| Formula | Case | Theory | Remark | ε_vert(+3→+2) − E_VBM(a-Si₃N₄) [eV] | Structural relaxation energy after vertical charging, q = +3 to q = +2 [eV] | ε_vert(+2→+3) − E_VBM(a-Si₃N₄) [eV] | Structural relaxation energy after vertical charging, q = +2 to q = +3 [eV] | 1D configuration coordinate offset ΔQ, charge states +3/+2 [amu^½ Å] |
|---|---|---|---|---|---|---|---|---|
| V_N near the SiO₂/Si₃N₄ interface | at a depth of 3.1 Å in amorphous Si₃N₄ from interface 1, 3-fold coordinated by Si | HSE | one site in one model; a metastable level; the glass itself may hold the carrier; this method missed its lab check | 2.56 | 2.01 | -0.70 | 1.26 | 3.1 |